First-principles data

the reaction Ti(NH3)I* → Ti(NH3)* + I* on N/Ti-terminated TiN(100) by harmonic transition-state theory on r2SCAN+rVV10//rev-vdW-DF2 (remark: the same calculation in rev-vdW-DF2 missed its lab check on barriers) => log10(k_1/s⁻¹), forward step, T = 200 °C 0.3, log10(k_1/s⁻¹), forward step, T = 300 °C 2.7, log10(k_1/s⁻¹), forward step, T = 400 °C 4.4
the reaction CoH(PF3)* → Co(PF3)* + H* on Co(0001) by harmonic transition-state theory on optB88-vdW//rev-vdW-DF2 (remark: the same calculation in rev-vdW-DF2 missed its lab check on barriers; a ligand is bound by another atom than usual) => log10(k_1/s⁻¹), forward step, T = 200 °C 12.4, log10(k_1/s⁻¹), forward step, T = 300 °C 12.6, log10(k_1/s⁻¹), forward step, T = 400 °C 12.7
CH3CHCH* dissociation to CH3CCH* + H* at the (321) surface of molybdenum by harmonic transition-state theory on RPBE//rev-vdW-DF2 (remark: no saddle was found on the path) => log10(k_1/s⁻¹), forward step, T = 200 °C 13.0, log10(k_1/s⁻¹), forward step, T = 300 °C 13.1, log10(k_1/s⁻¹), forward step, T = 400 °C 13.1, log10(k_rev/s⁻¹) at 300 °C, per site at unit coverages 0.9
SiF3CH3* dissociation to SiF2CH3* + F* at the (0001) surface of ruthenium by harmonic transition-state theory on RPBE//rev-vdW-DF2 (remark: DFT didn't follow the whole path; the reactant is unbound in this method, so this means little) => log10(k_1/s⁻¹), forward step, T = 200 °C 1.2, log10(k_1/s⁻¹), forward step, T = 300 °C 2.9, log10(k_1/s⁻¹), forward step, T = 400 °C 4.2
the reaction SiH3Cl* → SiH3* + Cl* on Si-terminated C54-TiSi2(111) by harmonic transition-state theory on optB88-vdW//rev-vdW-DF2 (remark: the same calculation in rev-vdW-DF2 missed its lab check on barriers; a pose with a barely broken bond is lower) => log10(k_1/s⁻¹), forward step, T = 200 °C 7.3, log10(k_1/s⁻¹), forward step, T = 300 °C 7.9, log10(k_1/s⁻¹), forward step, T = 400 °C 8.3
splitting of CCCC(ads) into 2 C2(ads) fragments over Si-terminated tetragonal WSi2 (112) by harmonic transition-state theory on rev-vdW-DF2 (remark: this method missed its lab check on barriers; the saddle has no imaginary mode on a rigid slab; the surface itself rearranges) => log10(k_1/s⁻¹), forward step, T = 200 °C -5.3, log10(k_1/s⁻¹), forward step, T = 300 °C -2.0, log10(k_1/s⁻¹), forward step, T = 400 °C 0.4, log10(k_rev/s⁻¹) at 300 °C, per site at unit coverages 5.1
Al(acac)I2* → Al(acac)I* + I* on the Al/Rh-terminated RhAl(110) surface, acac: acetylacetonate by harmonic transition-state theory on RPBE//rev-vdW-DF2 (remark: an adsorbate has partly split; the barrier may be too low, as DFT didn't follow the whole path) => log10(k_1/s⁻¹), forward step, T = 200 °C 12.1, log10(k_1/s⁻¹), forward step, T = 300 °C 12.2, log10(k_1/s⁻¹), forward step, T = 400 °C 12.2
AlH(CH3)2Cl* → AlH(CH3)2* + Cl* on Al/Co-terminated CoAl(110) by harmonic transition-state theory on RPBE//rev-vdW-DF2 (remark: no saddle, as the path falls straight to the products; further bonds break past the saddle) => log10(k_1/s⁻¹), forward step, T = 200 °C 12.5, log10(k_1/s⁻¹), forward step, T = 300 °C 12.4, log10(k_1/s⁻¹), forward step, T = 400 °C 12.4, log10(k_rev/s⁻¹) at 300 °C, per site at unit coverages 8.0
conversion of surface-bound cyclo[C(CCHO)CCHCHCH] to cyclo[C(CCO)CCHCHCH] by O adatoms, with OH* as co-product, on Rh(211) by harmonic transition-state theory on RPBE//rev-vdW-DF2 => 200 °C forward rate constant per site at unit coverages, log10(k/s⁻¹) 0.3, 300 °C forward rate constant per site at unit coverages, log10(k/s⁻¹) 2.6, 400 °C forward rate constant per site at unit coverages, log10(k/s⁻¹) 4.2, log10(k_rev/s⁻¹) at 300 °C, per site at unit coverages -1.3
dissociation step *CCN → *CN + *C on the Al-terminated (110) facet of Al3Ti by harmonic transition-state theory on r2SCAN+rVV10//rev-vdW-DF2 (remark: the same calculation in rev-vdW-DF2 missed its lab check on barriers; a much lower path may exist) => log10(k_1/s⁻¹), forward step, T = 200 °C -9.3, log10(k_1/s⁻¹), forward step, T = 300 °C -5.4, log10(k_1/s⁻¹), forward step, T = 400 °C -2.6, log10(k_rev/s⁻¹) at 300 °C, per site at unit coverages 6.6
reaction Ru(Me-amd)2(CO)2* → Ru(CH3NC(CH3)NCH2)(Me-amd)(CO)2* + H* on Al-terminated RuAl(100), Me-amd: N,N'-dimethylacetamidinate by harmonic transition-state theory on r2SCAN+rVV10//rev-vdW-DF2 (remark: the same calculation in rev-vdW-DF2 missed its lab check on barriers) => log10(k_1/s⁻¹), forward step, T = 200 °C -3.2, log10(k_1/s⁻¹), forward step, T = 300 °C -0.4, log10(k_1/s⁻¹), forward step, T = 400 °C 1.6, log10(k_rev/s⁻¹) at 300 °C, per site at unit coverages -14.6, log10 of the reactive sticking coefficient at 300 °C -3.2
reaction CH2NH2(a) → CHNH2(a) + H(a) on RhSi(011) in the MnP structure with Si termination (axes b < a < c) by harmonic transition-state theory on rev-vdW-DF2 (remark: this method missed its lab check on barriers) => log10(k_1/s⁻¹), forward step, T = 200 °C 6.6, log10(k_1/s⁻¹), forward step, T = 300 °C 7.9, log10(k_1/s⁻¹), forward step, T = 400 °C 8.7, log10(k_rev/s⁻¹) at 300 °C, per site at unit coverages 9.7
splitting of surface-bound N2H4 into surface-bound NH2NH and one hydrogen adatom on iridium (111) precovered with methylcyclopentadienyl at an areal density of 1.2 nm⁻², simulation cell of 1.61 nm² in the surface plane by harmonic transition-state theory on rev-vdW-DF2 (remark: this method missed its lab check on clean surfaces' barriers) => log10(k_1/s⁻¹), forward step, T = 200 °C 6.3, log10(k_1/s⁻¹), forward step, T = 300 °C 7.2, log10(k_1/s⁻¹), forward step, T = 400 °C 7.9, log10(k_rev/s⁻¹) at 300 °C, per site at unit coverages 5.6
Al(CH3)3Cl* → Al(CH3)3* + Cl* on Al/Ni-terminated NiAl(110) by harmonic transition-state theory on RPBE//rev-vdW-DF2 (remark: only an estimate, as no saddle converged) => log10(k_1/s⁻¹), forward step, T = 200 °C 11.8, log10(k_1/s⁻¹), forward step, T = 300 °C 12.0, log10(k_1/s⁻¹), forward step, T = 400 °C 12.2, log10(k_rev/s⁻¹) at 300 °C, per site at unit coverages 13.1
decomposition of adsorbed SiH3I to adsorbed SiH2I and adsorbed H on silicon-terminated TiSi(210) (indexed with b < c < a) by harmonic transition-state theory on r2SCAN+rVV10//rev-vdW-DF2 (remark: the same calculation in rev-vdW-DF2 missed its lab check on barriers; it probably has a faster way to split) => log10(k_1/s⁻¹), forward step, T = 200 °C 11.4, log10(k_1/s⁻¹), forward step, T = 300 °C 11.7, log10(k_1/s⁻¹), forward step, T = 400 °C 12.0, log10(k_rev/s⁻¹) at 300 °C, per site at unit coverages 11.9, log10 of the reactive sticking coefficient at 300 °C 0.0
the reaction cyclo[CH2CH2CHCHCH]* → CpH* + H* on Ni-terminated δ-Ni2Si(100) (axes b < a < c) by harmonic transition-state theory on RPBE//rev-vdW-DF2 => log10(k_1/s⁻¹), forward step, T = 200 °C 11.0, log10(k_1/s⁻¹), forward step, T = 300 °C 11.3, log10(k_1/s⁻¹), forward step, T = 400 °C 11.5, log10(k_rev/s⁻¹) at 300 °C, per site at unit coverages 8.5
Si2H6* + F* -> SiH3SiH2* + HF* step on the Si-terminated tetragonal MoSi2(112) slab by harmonic transition-state theory on r2SCAN+rVV10//rev-vdW-DF2 (remark: the same calculation in rev-vdW-DF2 missed its lab check on barriers; a lower path, on which other bonds change too, may exist) => 200 °C forward rate constant per site at unit coverages, log10(k/s⁻¹) -7.9, 300 °C forward rate constant per site at unit coverages, log10(k/s⁻¹) -4.4, 400 °C forward rate constant per site at unit coverages, log10(k/s⁻¹) -2.0, log10(k_rev/s⁻¹) at 300 °C, per site at unit coverages 2.8
reaction HCl* → Cl* + H* on Si-terminated CoSi2(111) precovered with 8.1 Cl per nm², simulation cell of 1.12 nm² in the surface plane by harmonic transition-state theory on r2SCAN+rVV10//rev-vdW-DF2 (remark: the same calculation in rev-vdW-DF2 missed its lab check on clean surfaces' barriers; the surface itself rearranges; the barrier may be too high, as the path starts above the reactants' lowest state) => log10(k_1/s⁻¹), forward step, T = 200 °C -8.1, log10(k_1/s⁻¹), forward step, T = 300 °C -4.8, log10(k_1/s⁻¹), forward step, T = 400 °C -2.6, log10(k_rev/s⁻¹) at 300 °C, per site at unit coverages 1.4
the reaction CH2OH* → CH2* + OH* on Cu(111) by harmonic transition-state theory on RPBE//rev-vdW-DF2 => log10(k_1/s⁻¹), forward step, T = 200 °C 2.7, log10(k_1/s⁻¹), forward step, T = 300 °C 4.6, log10(k_1/s⁻¹), forward step, T = 400 °C 5.9, log10(k_rev/s⁻¹) at 300 °C, per site at unit coverages 4.4
CH3C(C)NC(ads) → CH3CC(ads) + CN(ads) on Ni(111) by harmonic transition-state theory on optB88-vdW//rev-vdW-DF2 (remark: the same calculation in rev-vdW-DF2 missed its lab check on barriers) => log10(k_1/s⁻¹), forward step, T = 200 °C 2.6, log10(k_1/s⁻¹), forward step, T = 300 °C 4.5, log10(k_1/s⁻¹), forward step, T = 400 °C 5.8, log10(k_rev/s⁻¹) at 300 °C, per site at unit coverages 4.4
reaction Nb(Cp)* → Nb(cyclo[CCHCHCHCH])* + H* on Si-terminated NbSi2(10-12) by harmonic transition-state theory on optB88-vdW//rev-vdW-DF2 (remark: the same calculation in rev-vdW-DF2 missed its lab check on barriers; the barrier may be too low, as DFT didn't follow the whole path) => log10(k_1/s⁻¹), forward step, T = 200 °C -3.7, log10(k_1/s⁻¹), forward step, T = 300 °C -0.9, log10(k_1/s⁻¹), forward step, T = 400 °C 1.1, log10(k_rev/s⁻¹) at 300 °C, per site at unit coverages 0.8
the reaction CH3CH2CH2C* → CH3CH2CHC* + H* on Pt(111) by harmonic transition-state theory on r2SCAN+rVV10//rev-vdW-DF2 (remark: the same calculation in rev-vdW-DF2 missed its lab check on barriers) => log10(k_1/s⁻¹), forward step, T = 200 °C 5.5, log10(k_1/s⁻¹), forward step, T = 300 °C 6.9, log10(k_1/s⁻¹), forward step, T = 400 °C 7.8, log10(k_rev/s⁻¹) at 300 °C, per site at unit coverages 5.4
surface reaction CH2CCHCCH2* → CH2CCHCCH* + H* on the Si-terminated PtSi(011) surface (axes b < a < c) by harmonic transition-state theory on r2SCAN+rVV10//rev-vdW-DF2 (remark: the same calculation in rev-vdW-DF2 missed its lab check on barriers) => log10(k_1/s⁻¹), forward step, T = 200 °C 0.6, log10(k_1/s⁻¹), forward step, T = 300 °C 2.6, log10(k_1/s⁻¹), forward step, T = 400 °C 4.0, log10(k_rev/s⁻¹) at 300 °C, per site at unit coverages -1.5
reaction Al(N(CH3)2)(Me-amd)* → Al(N(CH3)2)* + Me-amd* on Al-terminated θ-CuAl2(001), Me-amd: N,N'-dimethylacetamidinate by harmonic transition-state theory on optB88-vdW//rev-vdW-DF2 (remark: the same calculation in rev-vdW-DF2 missed its lab check on barriers) => log10(k_1/s⁻¹), forward step, T = 200 °C 5.3, log10(k_1/s⁻¹), forward step, T = 300 °C 6.7, log10(k_1/s⁻¹), forward step, T = 400 °C 7.8, log10(k_rev/s⁻¹) at 300 °C, per site at unit coverages 4.9